First-principles data

CuNiV$_6$ (Pm$\bar{3}$) was studied in GGA-PBE, where its minimum optical phonon frequency ω$_{min}$ at the Γ point (imaginary modes negative) equals 146.8 cm-1.

Within GGA-PBE, Cs$_2$Pt$_3$S$_2$Se$_2$ (Fmm2) (-2% biaxial strain in the (001) plane) (remark: doubtful) is found to have a harmonic mean of the directional hole effective masses of 2.435 m_0.